Formula, Case, Functional, Remark, Result
elementary step CH3O* + * → CH3* + O* on Ni2Al3(10-11) with Al termination, -, rev-vdW-DF2, not checked against measurements, reaction energy at infinite separation of the adsorbed species -1.54 eV
the reaction MoOBr* → MoBr* + O* on Mo/Si-terminated tetragonal MoSi2(110), -, RPBE//rev-vdW-DF2, this method puts whole depositions too far uphill, reaction energy at infinite separation of the adsorbed species 0.63 eV
reaction Mo(N(CH3)2)3(NH)* → Mo(N(CH3)2)2(NH)* + N(CH3)2* on Mo/N-terminated β-Mo2N(001), -, rev-vdW-DF2, this method puts whole depositions too far uphill, reaction energy at infinite separation of the adsorbed species 0.10 eV
the reaction CH3C(O)CHC(CH2)O* → CH3CCHC(CH2)O* + O* on Al/Cu-terminated η2-CuAl(001) (axes b < c < a), -, optB88-vdW//rev-vdW-DF2, not checked against measurements, reaction energy at infinite separation of the adsorbed species -0.29 eV
amorphous SiOCN with 11% H (modelled as Si40O40N18C10H14), "reaction Si-N + CH3OH → Si-OCH3 + H-N of one molecule with one Si-N bond, at one 1.74 Å bond picked as typical, with the attacked Si bonded to 2 O and 2 N, and the leaving N to 3 Si at angles of 107° and 124° to the bond", r2SCAN+rVV10, this method missed its lab check on reaction energies; the glass is a bond-switching model, overall reaction energy from the free gas molecule and guest-free glass to the product (negative if downhill) 0.97 eV
"Ge(111), with one H on each top Ge atom", "etch step (*Ge)3GeH + Br2(g) → (*Ge)3GeBr + HBr(g) (Br2 replacing H), 1.25 nm² cell", rev-vdW-DF2//r2SCAN+rVV10, not checked against measurements, relative energy of the separated products (separated reactants = 0) -1.85 eV
surface reaction AlH2F* → AlHF* + H* on aluminum-terminated D023-ZrAl3(110), -, r2SCAN+rVV10//rev-vdW-DF2, this method puts whole depositions too far uphill, reaction energy at infinite separation of the adsorbed species 0.16 eV
the reaction CH3N* → CH2N* + H* on Co/Si-terminated CoSi2(110), -, RPBE//rev-vdW-DF2, not checked against measurements, reaction energy at infinite separation of the adsorbed species 0.79 eV